Crystal; Symmetry; Case; Method; Remark; Result
Mo1 S8 W3; P-6m2, no. 187; biaxially strained by +2.25% in the (0001) plane, cell otherwise fixed; CHGNet 0.3.0+D3(BJ) (machine-learned potential); -; "energy relative to the unstrained structure 13.28 meV/atom; half-trace of the in-plane stress tensor (compression negative) 5.214 GPa"
vaterite CaCO3 (Ama2 model); -; biaxially strained by +2% in the (001) plane; PBE; -; "energy relative to the unstrained structure 2.528 meV/atom; half-trace of the in-plane stress tensor (compression negative) 1.690 GPa"
Li2 Nb1 Se2; P-4m2, no. 115; biaxially strained by +1.6% in the (001) plane; MACE-MPA-0 (machine-learned potential); doubtful: it relaxed to a cell whose proportions differ from the given one's by over 8%; "energy relative to the unstrained structure 1.380 meV/atom; half-trace of the in-plane stress tensor (compression negative) 0.655 GPa"
FeCoSn2; P6/mmm; +3.6% biaxial strain in the (0001) plane; PBE; doubtful; energy relative to the unstrained structure 33.30 meV/atom
Si1 Sn1; Cm, no. 8; -0.75% [010] uniaxial strain; GFN1-xTB (tight binding); -; "energy relative to the unstrained structure 0.393 meV/atom; uniaxial stress (tension positive) -0.514 GPa"
MgZnO2; P3m1; +2.4% biaxial strain in the (0001) plane, other dimensions held; RPBE; -; "energy relative to the unstrained structure 12.75 meV/atom; half-trace of the in-plane stress tensor (compression negative) 6.195 GPa"
Ge2 Ni1 Pt3 Si2; Pm, no. 6; biaxially strained by +2.4% in the (001) plane, cell otherwise fixed; PET-OMat-S (machine-learned potential); -; "energy relative to the unstrained structure 17.46 meV/atom; half-trace of the in-plane stress tensor (compression negative) 7.116 GPa"
Cd2 Ge1 O6 Si1; R3, no. 146; +2.4% [0001] uniaxial strain; r²SCAN; -; "energy relative to the unstrained structure 4.218 meV/atom; uniaxial stress (tension positive) 5.191 GPa"
Co1 Fe1; P-6m2, no. 187; +2% strain along the [0001] axis, no transverse cell relaxation; PET-OMAD-S (machine-learned potential); -; "energy relative to the unstrained structure 6.578 meV/atom; uniaxial stress (tension positive) 10.43 GPa"
O2 Ti1; Pnma, no. 62; biaxially strained by -1.5% in the (001) plane; MACE-MPA-0 (machine-learned potential); doubtful; "energy relative to the unstrained structure 2.429 meV/atom; half-trace of the in-plane stress tensor (compression negative) -1.487 GPa"
Ge2 O8 Si1 Sn1; P-1, no. 2; biaxially strained by +1% in the (001) plane; rigid-ion Morse (force field); -; "energy relative to the unstrained structure 2.841 meV/atom; half-trace of the in-plane stress tensor (compression negative) 4.563 GPa"
Co2 Fe2 Ni1; R3m, no. 160; biaxially strained by -1.5% in the (0001) plane; SevenNet-0 (machine-learned potential); -; "energy relative to the unstrained structure 2.208 meV/atom; half-trace of the in-plane stress tensor (compression negative) -1.200 GPa"
Ga1 N1 W3; Pm-3m, no. 221; -1.2% [001] uniaxial strain; PET-OMat-S (machine-learned potential); -; "energy relative to the unstrained structure 3.275 meV/atom; uniaxial stress (tension positive) -6.229 GPa"
Ag1 Al2 Cu4 Ni1; R3m, no. 160; +1.6% strain along the [11-20] axis, no transverse cell relaxation; PET-OMat-S (machine-learned potential); -; "energy relative to the unstrained structure 2.201 meV/atom; uniaxial stress (tension positive) 3.350 GPa"
Ge1 Si3 Sn2; Imm2, no. 44; -0.8% [001] uniaxial strain; GFN1-xTB (tight binding); -; "energy relative to the unstrained structure 0.140 meV/atom; uniaxial stress (tension positive) -0.400 GPa"
Cd1 Hg1 Se3 Zn1; Imm2, no. 44; -2.25% [100] uniaxial strain; PBE; -; "energy relative to the unstrained structure 2.249 meV/atom; uniaxial stress (tension positive) -1.069 GPa"
K2 O7 Zn6; P42/mnm, no. 136; biaxially strained by +0.75% in the (100) plane; r²SCAN; -; "energy relative to the unstrained structure -0.892 meV/atom; half-trace of the in-plane stress tensor (compression negative) 0.822 GPa"
t-HfO2; -; +1% [001] uniaxial strain; PBE; -; "energy relative to the unstrained structure 0.908 meV/atom; uniaxial stress (tension positive) 2.592 GPa"
TiHf2NbO8; Cmmm; +2.4% biaxial strain in the (001) plane, other dimensions held; MACE-MPA-0 (machine-learned potential); -; "energy relative to the unstrained structure 16.66 meV/atom; half-trace of the in-plane stress tensor (compression negative) 8.784 GPa"
Ga1 La1 O3; Imma, no. 74; biaxially strained by -2.4% in the (010) plane; PET-MAD-S 1.6 (machine-learned potential); -; "energy relative to the unstrained structure 14.04 meV/atom; half-trace of the in-plane stress tensor (compression negative) -8.193 GPa"
ScN; P63/mmc; -1.5% biaxial strain in the (0001) plane; LDA; -; "energy relative to the unstrained structure 7.343 meV/atom; half-trace of the in-plane stress tensor (compression negative) -6.352 GPa"
InGaNAs; P3m1; +1.2% uniaxial strain along [1-100]; PBE; doubtful: it includes the strain energy of another functional's geometry; energy relative to the unstrained structure -1.969 meV/atom
Ge3 N8 Si3; R3, no. 146; biaxially strained by -1.5% in the (0001) plane; MACE-MPA-0+D3(BJ) (machine-learned potential); -; "energy relative to the unstrained structure 7.405 meV/atom; half-trace of the in-plane stress tensor (compression negative) -7.639 GPa"
Mn1 Re1 S4; P-1, no. 2; -2.25% [001] uniaxial strain; MACE-MPA-0+D3(BJ) (machine-learned potential); -; "energy relative to the unstrained structure 4.497 meV/atom; uniaxial stress (tension positive) -3.602 GPa"